According to HSE06+SOC, electrons in tetragonal Ag2BeSnSe4 (space group I-42m, tetragonal) has a thermopower at 300 K for a doping level of 1e+18 cm⁻³ of -244 uV/K, a thermopower at 300 K for a doping level of 1e+19 cm⁻³ of -90 uV/K and a thermopower at 300 K for a doping level of 1e+20 cm⁻³ of -58 uV/K.

At the r²SCAN+SOC level, holes in orthorhombic ordered MgSe0.8S0.2 (space group Immm, orthorhombic) shows a thermopower at 300 K for a doping level of 1e+18 cm⁻³ of 524 uV/K, a thermopower at 300 K for a doping level of 1e+19 cm⁻³ of 327 uV/K, a thermopower at 300 K for a doping level of 1e+20 cm⁻³ of 141 uV/K and a thermopower at 300 K for a doping level of 1e+21 cm⁻³ of 51 uV/K.

At the HSE06+SOC level, holes in monoclinic LaCO (space group C2/m, monoclinic) shows a thermopower at 300 K for a doping level of 1e+18 cm⁻³ of 650 uV/K, a thermopower at 300 K for a doping level of 1e+19 cm⁻³ of 452 uV/K, a thermopower at 300 K for a doping level of 1e+20 cm⁻³ of 257 uV/K and a thermopower at 300 K for a doping level of 1e+21 cm⁻³ of 90 uV/K.

According to r²SCAN+SOC, holes in triclinic ordered Hf0.5Zr0.5O2 (space group P-1, triclinic) has a thermopower at 300 K for a doping level of 1e+18 cm⁻³ of 685 uV/K, a thermopower at 300 K for a doping level of 1e+19 cm⁻³ of 487 uV/K, a thermopower at 300 K for a doping level of 1e+20 cm⁻³ of 292 uV/K and a thermopower at 300 K for a doping level of 1e+21 cm⁻³ of 107 uV/K.

At the r²SCAN+SOC level, electrons in Sb2S3 (space group C2/m) shows a thermopower at 300 K for a doping level of 1e+18 cm⁻³ of -383 uV/K, a thermopower at 300 K for a doping level of 1e+19 cm⁻³ of -212 uV/K, a thermopower at 300 K for a doping level of 1e+20 cm⁻³ of -101 uV/K and a thermopower at 300 K for a doping level of 1e+21 cm⁻³ of -23 uV/K.

According to r²SCAN+SOC, holes in cubic BaSrInNbO6 (space group F-43m, cubic) has a thermopower at 300 K for a doping level of 1e+18 cm⁻³ of 740 uV/K, a thermopower at 300 K for a doping level of 1e+19 cm⁻³ of 542 uV/K, a thermopower at 300 K for a doping level of 1e+20 cm⁻³ of 346 uV/K and a thermopower at 300 K for a doping level of 1e+21 cm⁻³ of 162 uV/K.

At the r²SCAN+SOC level, electrons in monoclinic LaCuMgSe3 (space group P21/m, monoclinic) (remark: The undoped crystal's own electrons and holes change the coefficient by 10 μV/K or more up to 10¹⁸ per cm³ at 900 K, and the second set's often at heavier doping and lower temperature too. Those values hang on the gap, and on giving electrons and holes the same relaxation time. r2SCAN usually makes a gap too narrow. HSE06 gives these bands a gap of 1.49 eV) shows a thermopower at 300 K for a doping level of 1e+18 cm⁻³ of -424 uV/K, a thermopower at 300 K for a doping level of 1e+19 cm⁻³ of -232 uV/K, a thermopower at 300 K for a doping level of 1e+20 cm⁻³ of -79 uV/K and a thermopower at 300 K for a doping level of 1e+21 cm⁻³ of -28 uV/K.

According to HSE06+SOC, holes in C4H7ClN2Na2O4S (space group Imma) has a thermopower at 300 K for a doping level of 1e+18 cm⁻³ of 655 uV/K, a thermopower at 300 K for a doping level of 1e+19 cm⁻³ of 457 uV/K, a thermopower at 300 K for a doping level of 1e+20 cm⁻³ of 259 uV/K and a thermopower at 300 K for a doping level of 1e+21 cm⁻³ of 66 uV/K.

According to r²SCAN+SOC, electrons in claudetite II (As2O3) (space group P21/c, monoclinic) has a thermopower at 300 K for a doping level of 1e+18 cm⁻³ of -576 uV/K, a thermopower at 300 K for a doping level of 1e+19 cm⁻³ of -379 uV/K, a thermopower at 300 K for a doping level of 1e+20 cm⁻³ of -195 uV/K and a thermopower at 300 K for a doping level of 1e+21 cm⁻³ of -72 uV/K.

According to HSE06+SOC, holes in tetragonal Ag2MgSnSe4 (space group I-4, tetragonal) has a thermopower at 300 K for a doping level of 1e+18 cm⁻³ of 458 uV/K, a thermopower at 300 K for a doping level of 1e+19 cm⁻³ of 271 uV/K, a thermopower at 300 K for a doping level of 1e+20 cm⁻³ of 135 uV/K and a thermopower at 300 K for a doping level of 1e+21 cm⁻³ of 56 uV/K.

According to HSE06+SOC, electrons in rhombohedral Cu3ScS3 (space group R-3, rhombohedral) has a thermopower at 300 K for a doping level of 1e+18 cm⁻³ of -615 uV/K, a thermopower at 300 K for a doping level of 1e+19 cm⁻³ of -418 uV/K, a thermopower at 300 K for a doping level of 1e+20 cm⁻³ of -226 uV/K and a thermopower at 300 K for a doping level of 1e+21 cm⁻³ of -73 uV/K.

According to HSE06+SOC, electrons in triclinic C2H18N8O8P2 (space group P-1, triclinic) has a thermopower at 300 K for a doping level of 1e+18 cm⁻³ of -471 uV/K, a thermopower at 300 K for a doping level of 1e+19 cm⁻³ of -278 uV/K, a thermopower at 300 K for a doping level of 1e+20 cm⁻³ of -114 uV/K and a thermopower at 300 K for a doping level of 1e+21 cm⁻³ of -44 uV/K.

According to r²SCAN+SOC, holes in cubic Cu3AsS4 (space group P-43m, cubic) (remark: The undoped crystal's own electrons and holes change the coefficient by 10 μV/K or more up to 10²¹ per cm³ at 300 K, up to 10²¹ at 600 K and up to 10²¹ at 900 K, and the second set's often at heavier doping and lower temperature too. Those values hang on the overlap, and on giving electrons and holes the same relaxation time. r2SCAN can close a real gap. HSE06 gives these bands no gap) has a thermopower at 300 K for a doping level of 1e+18 cm⁻³ of 22 uV/K, a thermopower at 300 K for a doping level of 1e+19 cm⁻³ of 22 uV/K, a thermopower at 300 K for a doping level of 1e+20 cm⁻³ of 22 uV/K and a thermopower at 300 K for a doping level of 1e+21 cm⁻³ of 21 uV/K.

According to HSE06+SOC, holes in orthorhombic K2CdPb (space group Cmcm, orthorhombic) has a thermopower at 300 K for a doping level of 1e+18 cm⁻³ of 609 uV/K, a thermopower at 300 K for a doping level of 1e+19 cm⁻³ of 415 uV/K, a thermopower at 300 K for a doping level of 1e+20 cm⁻³ of 223 uV/K and a thermopower at 300 K for a doping level of 1e+21 cm⁻³ of 75 uV/K.

According to HSE06+SOC, holes in YTiO3F (space group C2/m) has a thermopower at 300 K for a doping level of 1e+18 cm⁻³ of 769 uV/K, a thermopower at 300 K for a doping level of 1e+19 cm⁻³ of 571 uV/K, a thermopower at 300 K for a doping level of 1e+20 cm⁻³ of 373 uV/K and a thermopower at 300 K for a doping level of 1e+21 cm⁻³ of 179 uV/K.

At the r²SCAN+SOC level, electrons in rhombohedral Sc2O3 (space group R-3c, rhombohedral) shows a thermopower at 300 K for a doping level of 1e+18 cm⁻³ of -755 uV/K, a thermopower at 300 K for a doping level of 1e+19 cm⁻³ of -557 uV/K, a thermopower at 300 K for a doping level of 1e+20 cm⁻³ of -360 uV/K and a thermopower at 300 K for a doping level of 1e+21 cm⁻³ of -176 uV/K.

According to r²SCAN+SOC, holes in CoAuS2 (space group R-3m) (remark: The undoped crystal's own electrons and holes change the coefficient by 10 μV/K or more up to 10¹⁹ per cm³ at 600 K and up to 10²⁰ at 900 K, and the second set's often at heavier doping and lower temperature too. Those values, of which some even have their sign reversed, hang on the gap, and on giving electrons and holes the same relaxation time. r2SCAN usually makes a gap too narrow. HSE06 gives these bands a gap of 1.19 eV) has a thermopower at 300 K for a doping level of 1e+18 cm⁻³ of 498 uV/K, a thermopower at 300 K for a doping level of 1e+19 cm⁻³ of 304 uV/K, a thermopower at 300 K for a doping level of 1e+20 cm⁻³ of 143 uV/K and a thermopower at 300 K for a doping level of 1e+21 cm⁻³ of 55 uV/K.

According to r²SCAN+SOC, holes in rhombohedral B6P (space group R-3m, rhombohedral) has a thermopower at 300 K for a doping level of 1e+18 cm⁻³ of 651 uV/K, a thermopower at 300 K for a doping level of 1e+19 cm⁻³ of 454 uV/K, a thermopower at 300 K for a doping level of 1e+20 cm⁻³ of 262 uV/K and a thermopower at 300 K for a doping level of 1e+21 cm⁻³ of 87 uV/K.

At the r²SCAN+SOC level, electrons in Na2C2O4 (space group P21/c) shows a thermopower at 300 K for a doping level of 1e+18 cm⁻³ of -634 uV/K, a thermopower at 300 K for a doping level of 1e+19 cm⁻³ of -437 uV/K, a thermopower at 300 K for a doping level of 1e+20 cm⁻³ of -243 uV/K and a thermopower at 300 K for a doping level of 1e+21 cm⁻³ of -81 uV/K.

According to HSE06+SOC, electrons in orthorhombic Ba(H2PO2)2 (space group Ccce, orthorhombic) has a thermopower at 300 K for a doping level of 1e+18 cm⁻³ of -460 uV/K, a thermopower at 300 K for a doping level of 1e+19 cm⁻³ of -266 uV/K, a thermopower at 300 K for a doping level of 1e+20 cm⁻³ of -102 uV/K and a thermopower at 300 K for a doping level of 1e+21 cm⁻³ of -39 uV/K.

At the r²SCAN+SOC level, holes in tetragonal ordered AlSb0.5As0.5 (space group I-42d, tetragonal) shows a thermopower at 300 K for a doping level of 1e+18 cm⁻³ of 459 uV/K, a thermopower at 300 K for a doping level of 1e+19 cm⁻³ of 272 uV/K, a thermopower at 300 K for a doping level of 1e+20 cm⁻³ of 119 uV/K and a thermopower at 300 K for a doping level of 1e+21 cm⁻³ of 42 uV/K.

At the HSE06+SOC level, holes in AgCdAlTe3 (space group Cm) shows a thermopower at 300 K for a doping level of 1e+18 cm⁻³ of 445 uV/K, a thermopower at 300 K for a doping level of 1e+19 cm⁻³ of 261 uV/K, a thermopower at 300 K for a doping level of 1e+20 cm⁻³ of 124 uV/K and a thermopower at 300 K for a doping level of 1e+21 cm⁻³ of 23 uV/K.

According to r²SCAN+SOC, electrons in triclinic C4H7N8NaO3 (space group P-1, triclinic) has a thermopower at 300 K for a doping level of 1e+18 cm⁻³ of -677 uV/K, a thermopower at 300 K for a doping level of 1e+19 cm⁻³ of -478 uV/K, a thermopower at 300 K for a doping level of 1e+20 cm⁻³ of -281 uV/K and a thermopower at 300 K for a doping level of 1e+21 cm⁻³ of -91 uV/K.

According to HSE06+SOC, holes in trigonal La2O2Se (space group P-3m1, trigonal) has a thermopower at 300 K for a doping level of 1e+18 cm⁻³ of 503 uV/K, a thermopower at 300 K for a doping level of 1e+19 cm⁻³ of 308 uV/K, a thermopower at 300 K for a doping level of 1e+20 cm⁻³ of 137 uV/K and a thermopower at 300 K for a doping level of 1e+21 cm⁻³ of 38 uV/K.